First-principles data

Calculations on an O atom (neighbours Ga at 1.81 Å (which has 3 O), Zn at 1.96 Å (4 O), In at 2.19 Å (6 O); 3.05 Å from the defect) at an O vacancy (charge +1; the missing O was bonded to 2 Ga and 1 Zn; nearest metals Ga at 1.8 Å, Zn at 2.0 Å, Ga at 2.6 Å, Ga at 3.0 Å and Zn at 3.5 Å) in non-crystalline InGaZnO₄ formed by cooling at 3 kelvin per picosecond with r²SCAN (remark: not checked against measurements; a learned potential made the glass; this form is never the stable one in HSE06) yield an isotropic ¹⁷O hyperfine coupling of -55.5 MHz, a principal ¹⁷O hyperfine value (smallest in size) of -41.9 MHz, a principal ¹⁷O hyperfine value (middle in size) of -42.2 MHz and a principal ¹⁷O hyperfine value (largest in size) of -82.4 MHz.